DFT results

4H-silicon carbide, N_C-Cl_C, 4H polytype, charge +1, spin 1/2, on the hexagonal site of C and the hexagonal site of C, about C1 symmetry, nucleus: C with 4 Si at 1.87 to 1.89 Å, 4.36 Å from the atom with the most spin by DD-PBE0 on HSE06 geometries -> isotropic ¹³C hyperfine coupling a 21.0 MHz, axial ¹³C hyperfine coupling b (A∥ = a + 2b) 1.18 MHz, net spin on the atom (in its Voronoi cell) 0.013 electrons
C (Fd-3m), Si on C's site next to a vacancy of C, charge +1, spin 1/2, about C2h symmetry, nucleus: C with 4 C at 1.52 to 1.55 Å, 1.52 Å from the atom with the most spin, mean of 4 alike by r²SCAN on HSE06 geometries (remark: in a test radical the isotropic part was over 25% off the all-electron value) -> isotropic ¹³C hyperfine coupling a -4.20 MHz, axial ¹³C hyperfine coupling b (A∥ = a + 2b) 2.16 MHz